{"compound": "Ga2Al6P7N", "space_group": "Cm, #8", "method": "DFT-PBEsol", "remark": "doubtful: it includes the strain energy of another functional's geometry", "energy of mixing ΔE_mix (reference states: Al3GaN4 and Al3GaP4, both in space group P63mc) [meV/atom]": 83.13}